Computed values

Within r²SCAN+rVV10, the band of the symmetric C-H stretch of CH2 bonded to two C (mixed with the symmetric C-H stretch of CH2 bonded to C and Si; one mode per cell) at the reacting site after the step Si-H* + Si(nPr)(OMe)3 → Si-Si(nPr)(OMe)2* + MeOH on (2×1)-reconstructed Si(100) surface with each dimer atom capped by a single H (cell area 1.2 nm²) (remark: not checked against measurements; this method's intensities are noisy on Si and Ge, and weak ones by twofold or more; the product may have lower forms) is found to have an infrared intensity (per cell, field normal to the surface) of 12 km/mol.